Task: estimate the r²SCAN+rVV10 result for Cs₂Zn₃SnAs₄ [Ibam].
Answer: ΔEf -0.47 eV/atom

Task: estimate the r²SCANh result for Zn2SiS4 [I-4].
Answer: calculated VBM–CBM gap 3.86 eV

Q: What does r²SCAN+U give for CrAs₂O₇ [P-1] (element: Li)?
A: The mean binding energy of lithium in the interstices is 4.56 eV/atom, the average open-circuit voltage (OCV) for Li insertion is 4.56 V, the ΔV/V0 on Li insertion is 3.4 %, the moles of Li atoms taken up per mole of host formula units is 1 and the energy above competing phases after full Li insertion is 17 meV/atom.

Q: What does PBE give for TbRhZn [Pnma]?
A: The bulk modulus is 101 GPa.

Task: estimate the r²SCAN+U result for Bi₂FeGaO₆ [C2/m].
Answer: average volume per atom 14.3 Å³ per atom

Q: What does r²SCAN+D4 give for HgHCl [P4/nmm]?
A: The average volume per atom is 23.5 Å³ per atom.

Task: estimate the r2SCAN result for LuNbO₄ (lutetium niobate) [P4/nbm].
Answer: net magnetization 0.00 μB/atom

Q: What does r2SCAN give for Os₂TiGe [Fm-3m]?
A: The D_calc is 14.77 g cm⁻³, the cohesive energy per atom is 6.63 eV/atom and the DOS at EF is 0.015 per eV per atom.

Task: estimate the a test of r²SCAN+U's magnetic order (no splitting calculated) result for Mn₂HF₃ [P2₁].
Answer: HSE06-calculated average altermagnetic (AM) splitting of opposite-spin bands 0.000 eV

Q: What does r2SCAN give for Zr₂Ir₆B [Fm-3m]?
A: The bulk modulus is 291 GPa.

Task: estimate the r2SCAN result for MgTiVO₄ [P4₁22].
Answer: calculated minimum direct band gap 0.77 eV

Task: estimate the r2SCAN result for NdMnSiH [P4/nmm] (remark: 4f moments left out).
Answer: net magnetization 0.00 μB/atom

Q: What does r2SCAN give for danburite (CaSi₂B₂O₈)?
A: The clamped-ion permittivity ε∞ computed with the r2SCAN functional is 2.70.

Q: What does r²SCAN+U give for RbCrF₄ [P4/mbm]?
A: The D_calc is 3.97 g cm⁻³ and the ΔE vs. competing phases is 1 meV/atom.

Task: estimate the r2SCAN result for YMnFeO₄ [C2/m].
Answer: energy gain of noncollinear order over the lowest collinear state 0.0 meV per magnetic atom, non-collinear energy gain ΔE at fixed cell and atomic positions 0.0 meV per magnetic atom, energy gain of noncoplanar order over the lowest coplanar or collinear state 0.0 meV per magnetic atom, energy gain of the lowest magnetic state found (collinear or noncollinear) over the trial's own order 0.0 meV per magnetic atom, net magnetic moment per magnetic atom with unconstrained spin directions 0.00 μ_B and μ₀M (noncollinearity allowed) 0.00 T

Task: estimate the r²SCAN+rVV10 result for CaFeO2Br [P4mm].
Answer: calculated VBM–CBM gap 1.31 eV